With DFT (PBE), we obtain for Sn2ZnCdO6 in R3, no. 146 ((0001) plane strained biaxially by -1%) a m_e* of 0.17 mₑ. Calculations on PbFCl in P63/mmc, no. 194 (-0.5% axial strain in the [0001] direction) with DFT (PBE) yield a m_e* of 0.60 mₑ. Calculations on Cs2Ge2Cl3Br3 in Cm, no. 8 with revPBE (remark: doubtful: the gap is so narrow that the bands may be inverted) yield a m_e* of 0.07 mₑ. Calculations on MoSeTe in P-6m2 with LDA+SOC (remark: doubtful) yield a m_e* of 0.48 mₑ.